{"compound": "Na3Sr2CaAsSb2", "space_group": "Amm2", "method": "PET-OMat-S (machine-learned potential)", "transverse wave speed cT in a polycrystalline solid [km s⁻¹]": 2.183, "Debye temperature ΘD from the average sound velocity [K]": 232.8}
{"compound": "InAlN2", "space_group": "Pmm2", "method": "r²SCAN", "transverse wave speed cT in a polycrystalline solid [km s⁻¹]": 3.881, "Debye temperature ΘD from the average sound velocity [K]": 551.2}
{"compound": "Rb3In2I5", "space_group": "C2/m", "method": "GGA-PBEsol", "transverse wave speed cT in a polycrystalline solid [km s⁻¹]": 1.162, "Debye temperature ΘD from the average sound velocity [K]": 109.1}
{"compound": "Sc3HfZr2Ru6", "space_group": "Immm", "method": "PET-OMat-S (machine-learned potential)", "transverse wave speed cT in a polycrystalline solid [km s⁻¹]": 2.878, "Debye temperature ΘD from the average sound velocity [K]": 373.3}
{"compound": "Cs2KLa3Te6", "space_group": "C2/m", "method": "GGA-PBEsol", "transverse wave speed cT in a polycrystalline solid [km s⁻¹]": 1.677, "Debye temperature ΘD from the average sound velocity [K]": 161.8}
{"compound": "SrPtO3", "space_group": "Cmcm", "method": "LDA", "transverse wave speed cT in a polycrystalline solid [km s⁻¹]": 2.903, "Debye temperature ΘD from the average sound velocity [K]": 423.2}
{"compound": "GaB4As4Sb", "space_group": "I-4", "method": "GGA-PBEsol", "transverse wave speed cT in a polycrystalline solid [km s⁻¹]": 4.089, "Debye temperature ΘD from the average sound velocity [K]": 533.1}
{"compound": "Sc5FePo6", "space_group": "P-31m", "method": "GGA-PBEsol", "remark": "not the ground state", "transverse wave speed cT in a polycrystalline solid [km s⁻¹]": 1.774, "Debye temperature ΘD from the average sound velocity [K]": 198.5}
{"compound": "SbAsP6", "space_group": "R3", "method": "GGA-PBEsol", "transverse wave speed cT in a polycrystalline solid [km s⁻¹]": 2.109, "Debye temperature ΘD from the average sound velocity [K]": 256.1}
{"compound": "Sr2Mg2ZnAg3Si4", "space_group": "Cm", "method": "PET-MAD-S 1.6 (machine-learned potential)", "transverse wave speed cT in a polycrystalline solid [km s⁻¹]": 2.534, "Debye temperature ΘD from the average sound velocity [K]": 306.0}
{"compound": "Li2LuBiTe4", "space_group": "P2/m", "method": "GGA-PBEsol", "transverse wave speed cT in a polycrystalline solid [km s⁻¹]": 1.780, "Debye temperature ΘD from the average sound velocity [K]": 194.4}
{"compound": "Cd2Hg2SSeTe2", "space_group": "Amm2", "method": "PET-OMAD-S (machine-learned potential)", "transverse wave speed cT in a polycrystalline solid [km s⁻¹]": 1.381, "Debye temperature ΘD from the average sound velocity [K]": 148.5}
{"compound": "CsRbZn2I6", "space_group": "Cm", "method": "SevenNet-l3i5 (machine-learned potential)", "transverse wave speed cT in a polycrystalline solid [km s⁻¹]": 0.847, "Debye temperature ΘD from the average sound velocity [K]": 76.03}
{"compound": "Ca6AlPbO2", "space_group": "Fm-3m", "method": "MACE-MPA-0 (machine-learned potential)", "transverse wave speed cT in a polycrystalline solid [km s⁻¹]": 3.104, "Debye temperature ΘD from the average sound velocity [K]": 357.8}
{"compound": "HgTlInSnI4", "space_group": "Cm", "method": "MACE-MPA-0 (machine-learned potential)", "transverse wave speed cT in a polycrystalline solid [km s⁻¹]": 0.882, "Debye temperature ΘD from the average sound velocity [K]": 83.46}
{"compound": "Au2In7Sn", "space_group": "P1", "method": "PET-OMat-S (machine-learned potential)", "transverse wave speed cT in a polycrystalline solid [km s⁻¹]": 1.018, "Debye temperature ΘD from the average sound velocity [K]": 116.0}
{"compound": "La2AlPb", "space_group": "Amm2", "method": "GGA-PBEsol", "transverse wave speed cT in a polycrystalline solid [km s⁻¹]": 1.890, "Debye temperature ΘD from the average sound velocity [K]": 201.2}
{"compound": "BeZn3SeTeS2", "space_group": "Pmm2", "method": "HSE06", "transverse wave speed cT in a polycrystalline solid [km s⁻¹]": 2.711, "Debye temperature ΘD from the average sound velocity [K]": 325.0}
{"compound": "Mn2CoNi9", "space_group": "P-3m1", "method": "GGA-PBEsol", "transverse wave speed cT in a polycrystalline solid [km s⁻¹]": 3.444, "Debye temperature ΘD from the average sound velocity [K]": 518.6}
{"compound": "Ga5Al3P8", "space_group": "P3m1", "method": "GGA-PBEsol", "transverse wave speed cT in a polycrystalline solid [km s⁻¹]": 3.748, "Debye temperature ΘD from the average sound velocity [K]": 455.1}
{"compound": "Ca3FeCu2O6", "space_group": "C2/m", "method": "PET-OMat-S (machine-learned potential)", "transverse wave speed cT in a polycrystalline solid [km s⁻¹]": 3.657, "Debye temperature ΘD from the average sound velocity [K]": 526.5}
{"compound": "Ag2In2Zr2Te3Se3", "space_group": "Pm", "method": "PET-MAD-S 1.6 (machine-learned potential)", "transverse wave speed cT in a polycrystalline solid [km s⁻¹]": 1.508, "Debye temperature ΘD from the average sound velocity [K]": 164.9}
{"compound": "Ra4Sr2Se5S", "space_group": "C2/m", "method": "GGA-PBEsol", "transverse wave speed cT in a polycrystalline solid [km s⁻¹]": 1.948, "Debye temperature ΘD from the average sound velocity [K]": 197.1}
{"compound": "MgCd4SSe4", "space_group": "Imm2", "method": "GGA-PBEsol", "transverse wave speed cT in a polycrystalline solid [km s⁻¹]": 1.763, "Debye temperature ΘD from the average sound velocity [K]": 197.2}